Simulation summary

compound & symmetry & system & theory & result \\
\hline
rhombohedral (XeF$_2$)(TeF$_6$) & R$\bar{3}$ & (3$\bar{2}$$\bar{1}$2) slab & r2SCAN+rVV10 & surface energy 0.08 J m⁻² \\
monoclinic CuAl$_2$O$_3$(OH) & P2$_1$/m & - & HSE06 & theoretical band-gap energy 4.06 eV \\